DFT results

freestanding (-111)-oriented monoclinic Hf0.5Zr0.5O2 (P21/c) thin film with a thickness of 6 cation layers, Hf and Zr in alternate planes, with 2 H2O taken up on each face, doped with 1 Sr for Hf and 1 O vacancy per 44 Å² cell, dopants in the second cation layer at the face with the higher vacuum level before doping by LDA on r2SCAN+rVV10 geometries (remark: not checked against measurements) -> solution energy (taking up rock-salt SrO and giving off monoclinic HfO2) 1.218 eV per Sr